Simulation summary

orthorhombic LaMnSb3 (Pbcm), elements: metals by r²SCAN+rVV10 (remark: another defect is cheaper) → minimum anti-site pair energy 2.87 eV
Be15Sn16BP32 (P-4), (121) surface by r2SCAN → γ_surf 0.97 J/m2
perovskite LiEuH3 by r2SCAN → ΔE_f -0.60 eV per atom
4H-SiC, Zn atom occupying a Si lattice site by the study of a defect (r²SCAN, against HSE06's band edges) → defect formation energy E_f (E_F at midgap, most favorable chemical potentials) 3.37 eV, defect formation energy at mid-gap on the lowest-energy site under the most favorable growth conditions 3.37 eV
trigonal BaGe4O9 (P321), Cu atom occupying a Ge lattice site by the study of a defect (r²SCAN, against HSE06's band edges) → defect formation energy E_f (E_F at midgap, most favorable chemical potentials) 1.70 eV
orthorhombic Sr2CaF6 (Immm) by HSE06 → calculated E_g (direct) 9.23 eV
La2I2Br (R-3m) by r²SCAN+rVV10 → magnetic moment per atom 0.00 Bohr magnetons per atom
Cd2Zn2Te3Se (C2), interstitial Li by r2SCAN (remark: may include the filling of a band) → binding energy (BE) of one additional Li atom -0.12 eV, voltage for inserting one lithium atom -0.12 V
cubic Au2S (Pn-3m) by r2SCAN → r2SCAN electronic dielectric constant 6.76
hexagonal TmPt2B (P6222) by r2SCAN (remark: 4f levels left out) → calculated E_gap 0.00 eV
SnS2 (Fd-3m), interstitial Zn by the study of a defect (r²SCAN, against HSE06's band edges) → defect formation energy E_f (E_F at midgap, most favorable chemical potentials) -0.66 eV, midgap interstitial formation energy E_form relative to the elemental phase -2.15 eV
chalcopyrite CuGaSe2 (110) by r²SCAN+rVV10 → valence band maximum below the vacuum level 5.30 eV